Computed values

Lu4AuCu2Ga (R-3m) was studied in GGA-PBEsol, where its softest optical mode frequency at q = 0 (negative if unstable) equals 57.12 cm⁻¹. Within SevenNet-0 (machine-learned potential), BiLi2O6Ta (R3) is found to have a polycrystalline shear modulus in the Voigt-Reuss-Hill approximation of 61.17 GPa, a Young's modulus E in the Hill approximation of 149.7 GPa, a C11 of 161.8 GPa, a C12 of 44.12 GPa, a C13 of 56.76 GPa and a C33 of 177.1 GPa. Ba3Co2O9Sr (P-3m1) was studied in PET-OMat-S (machine-learned potential), where its softest optical mode frequency at q = 0 (negative if unstable) equals -259.7 cm⁻¹. La2AlTe (R-3m) was studied in r²SCAN, where its density of states N(E) averaged over approximately E_F ± 0.2 eV equals 0.521 states/eV per atom, its mean Fermi speed equals 4.254 10⁵ m/s, its polycrystalline shear modulus in the Voigt-Reuss-Hill approximation equals 22.63 GPa, its Young's modulus E in the Hill approximation equals 58.81 GPa, its C11 equals 74.08 GPa and its C12 equals 24.65 GPa.